Computed values

Within DFT-r2SCAN, the yttrium tantalum ruthenium boride Y2TaRu5B2 (space group P4/mbm, no. 127) is found to have a distance between the nearest ruthenium and boron atoms of 2.25 Å, a distance between the nearest tantalum and ruthenium atoms of 2.70 Å and a distance between the nearest yttrium and boron atoms of 2.79 Å. Within DFT-r2SCAN, the strontium lutetium oxide SrLu2O4 (space group Pnma, no. 62) is found to have a distance between the nearest lutetium and oxygen atoms of 2.18 Å and a distance between the nearest strontium and oxygen atoms of 2.57 Å. Within DFT-r2SCAN, HfCu2Au2 intermetallic (space group R-3m, no. 166) is found to have a Cu–Cu nearest-neighbor distance of 2.39 Å, a distance between the nearest copper and gold atoms of 2.63 Å and a distance between the nearest hafnium and copper atoms of 2.78 Å. Within DFT-r2SCAN, the rubidium silver hafnium sulfide RbAgHfS3 (space group P2_1/m, no. 11) is found to have a distance between the nearest silver and sulfur atoms of 2.48 Å, a distance between the nearest hafnium and sulfur atoms of 2.50 Å and a distance between the nearest rubidium and sulfur atoms of 3.33 Å.